Simulation summary

Crystal	Case	Functional	Remark	Specific resistance [fΩ m²]	Mean reflection coefficient for electrons [%]	Landauer conductance divided by cross-sectional area [×10¹⁵ S/m²]
(10-14) twin boundary of TaN with the WC structure	-	LAK + Landauer transport	the same calculation in r2SCAN missed its lab check on pure metals' clean boundaries; a lower structure may exist; sensitive to the cell, as the crystal has few channels; may not be converged	348	86.8	0.002498
Ir/Ru/Ir sandwich with fcc (111) leads and a 7-plane hcp Ru(0001) spacer	listed from the bottom up, strained by up to 0.4%, close-packed rows parallel, the two leads twinned	PBEsol + Landauer transport	the same calculation in r2SCAN missed its lab check on sharp joins of pure metals; an idealized interface	0.470	47.1	1.003